Simulation summary

Calculations on AlB5N6 (Amm2) (at 4.5 GPa) with LAK yield a calculated band-gap energy of 2.53 eV.
Calculations on CuAu-ordered GaAlAs2 (P-4m2) (-0.5% biaxial strain in the (001) plane) with GW (G₀W₀@LDA) yield a calculated band-gap energy of 1.32 eV.
With GGA-PBE, we obtain for a 2D slab of MoSeTe (uniaxial strain of +1.5% in the sheet plane, transverse to the shortest primitive vector, no Poisson relaxation) a calculated lowest direct bandgap of 1.213 eV.
With GGA-PBE, we obtain for VNbO<sub>4</sub> (Cmmm, #65) ((001)-plane biaxial strain: +0.5%) a density of states N(E) averaged over approximately E<sub>F</sub> ± 0.2 eV of 0.557 states/eV per atom, a degree of spin polarisation around E<sub>F</sub> of 83.56 %, a max. atomic spin moment m<sub>s</sub> of 1.572 Bohr magnetons, an elastic strain energy of 0.507 meV atom⁻¹ and a mean biaxial stress (tension positive) of 1.676 GPa.